hexagonal Mg₂Ni (+1.2% biaxial strain in the (10-10) plane) was studied in DFT (r2SCAN), where its density of states N(E) averaged over approximately EF ± 0.4 eV equals 0.494 states/eV per atom.
Within DFT (PBE), Hf2Ta3WC6 [C2] (+1% uniaxial strain along [100]) is found to have a density of states N(E) averaged over approximately EF ± 0.4 eV of 0.304 states/eV per atom, a ΔE vs. the undeformed cell of 1.526 meV atom⁻¹ and a σ (uniaxial, tension positive) of 4.626 GPa.
tetragonal Fe₂PtNi₉ [No. 123] (+1% biaxial strain in the (001) plane) was studied in DFT (PBEsol), where its density of states N(E) averaged over approximately EF ± 0.4 eV equals 1.037 states/eV per atom, its spin polarization near the Fermi level equals -53.62 %, its highest spin magnetic moment among all atomic sites equals 2.839 Bohr magnetons, its ΔE vs. the undeformed cell equals 1.670 meV atom⁻¹ and its average of the two in-plane principal stresses (tension taken as positive) equals 2.660 GPa.
Within optB88-vdW, In6PAs2Sb3 [Cm] (+0.5% biaxial strain in the (100) plane) is found to have a density of states N(E) averaged over approximately EF ± 0.4 eV of 0.437 states/eV per atom.
orthorhombic RuW₂NbO₈ [No. 65] (+4.5% uniaxial strain along [001]) was studied in DFT (PBEsol) (remark: doubtful), where its density of states N(E) averaged over approximately EF ± 0.4 eV equals 0.337 states/eV per atom.
monoclinic Hf₃Nb₃C₂N₄ [No. 12] (C2/m order with 50% unlike pairs) was studied in optB88-vdW, where its density of states N(E) averaged over approximately EF ± 0.4 eV equals 0.356 states/eV per atom.
monoclinic WMo₆C₇ [No. 8] (+2% biaxial strain in the (100) plane, other dimensions held) was studied in DFT (PBE), where its density of states N(E) averaged over approximately EF ± 0.4 eV equals 0.236 states/eV per atom and its average of the two in-plane principal stresses (tension taken as positive) equals 15.22 GPa.
ZrVMnOs [F-43m] was studied in DFT (r2SCAN), where its density of states N(E) averaged over approximately EF ± 0.4 eV equals 0.359 states/eV per atom.
Within DFT-LDA, trigonal TiReS₃Se [No. 156] (remark: doubtful) is found to have a density of states N(E) averaged over approximately EF ± 0.4 eV of 0.568 states/eV per atom.
MoReS3Se [Pmm2] (+3.6% shear strain between [001] and [100]) was studied in optB88-vdW, where its density of states N(E) averaged over approximately EF ± 0.4 eV equals 0.433 states/eV per atom.
Within DFT (PBEsol), Ba3TaTi2O9 [P4/mmm] is found to have a density of states N(E) averaged over approximately EF ± 0.4 eV of 0.184 states/eV per atom.
orthorhombic HfVTi₂O₈ [No. 35] (+1% biaxial strain in the (100) plane) was studied in DFT (PBEsol) (remark: doubtful: the average over energy may be far from the value at the Fermi level itself, and can even change the other way), where its density of states N(E) averaged over approximately EF ± 0.4 eV equals 0.281 states/eV per atom.